Computed values

We ran r2SCAN on silicon(IV) oxide (I-43m) and found that its formation energy is -3.01 eV/atom. When SiO2 (phase not stated) is measured, the formation enthalpy is -910.9 kJ/mol, or -3.147 eV/atom (298.15 K, solid).